r²SCAN gives manganese on an osmium site at an I2-type (0001) stacking fault in Os (P6<sub>3</sub>/mmc) (remark: this method missed its lab check) a change in fault energy per 1% of sites, estimated for a dilute random solid solution of -17.3 mJ/m².